First-principles data

Calculations on strontium monofluorophosphate (space group #14) with r²SCAN shifted to the HSE06 gap yield a refractive index extrapolated to infinite wavelength of 1.58, an ε_inf of 2.51, a refractive index at 589 nm of 1.59, an optical birefringence (λ → ∞) of 0.041, a birefringence value (Δn) at λ = 589 nm of 0.043 and an Abbe no. of 84. Calculations on manganese(IV) oxide (space group #186) with r²SCAN+U+rVV10 shifted to the HSE06 gap yield a refractive index extrapolated to infinite wavelength of 2.49, an ε_inf of 6.18, a refractive index at 589 nm of 2.64, an optical birefringence (λ → ∞) of 0.510, a birefringence value (Δn) at λ = 589 nm of 0.583 and an Abbe no. of 13. Experimentally, MnO2 (pyrolusite, P42/mnm) has a refractive index of 2.4 (at 589 nm).